- SrCeO3 in P3m1, (11-20) surface, 3.9 Å film: HSE06 hybrid DFT ionization potential (IP) 5.4 eV
- HfSSe in P3m1, trigonal, sheet, 1-layer: rSCAN (remark: doubtful) E_vac − E_CBM 5.0 eV
- Ga5As4Sb(0 1 0) slab in Cm, monoclinic, 4.1 Å thin film: HSE06@PBE ionization potential (IP) 5.5 eV
- In5AlN2Sb4 in Pm: DFT-LDA density of states N(E) averaged over approximately E_F ± 0.4 eV 0.188 states/eV per atom
- BaCaSi4 in C2221, (110) surface, 19.5 Å film: BLYP vacuum work function 2.4 eV
- HfSiO4(1 1 0) slab in I4_1/amd, tetragonal, 9.3 Å thin film: DFT (PBEsol) average distance from each atom to its closest neighbor 1.717 angstrom, slab thickness between the outermost nuclei 8.853 angstrom, shortest interatomic distance 1.622 angstrom
- In5PAs4 in I-4m2, tetragonal: DFT (PBEsol) compression modulus 58 GPa
- FeCoB2 in Pmc2_1, orthorhombic: DFT (PBEsol) enthalpy of formation -0.5 eV atom⁻¹
- SnTiSe4, sheet: r2SCAN meta-GGA vacuum work function 5.9 eV
- Si2N2O in Cmc21, neutral Si vacancy, 30-atom cell: HSE06@PBE theoretical largest gap near E_F 4.159 eV, theoretical energy gap between occupied and unoccupied states 1.139 eV, total magnetic moment per cell 4 μB, maximum atom-resolved spin moment 0.357 μB
- thortveitite (Sc2Si2O7) in C2/m: DFT (PBE) enthalpy of formation -3.2 eV atom⁻¹
- CaCoNiP2(1 0 0) slab in I-4m2, tetragonal, 7.7 Å thin film: DFT (PBEsol) average distance from each atom to its closest neighbor 2.305 angstrom, slab thickness between the outermost nuclei 5.934 angstrom, shortest interatomic distance 2.129 angstrom
- Ni2GeSi, (100) film, t ≈ 9 Å, outermost Ge atoms replaced with Pt: RPBE density of states N(E) averaged over approximately E_F ± 0.2 eV 0.496 states/eV per atom
- AlInGaAs3 in Cc, monoclinic: PBE+D3 (remark: doubtful: it includes the strain energy of another functional's geometry) formation energy referenced to the Imm2 phases of In2GaAs3 and Al2GaAs3 1.913 meV per atom
- BaAl2Te4(1 0 0) slab in I422, tetragonal, 8.5 Å thin film: HSE06 hybrid DFT theoretical energy band gap 2.9 eV
- CsSrBr3 in Pnma, orthorhombic: DFT-LDA (remark: doubtful: it includes the strain energy of another functional's geometry) enthalpy of formation -2.3 eV atom⁻¹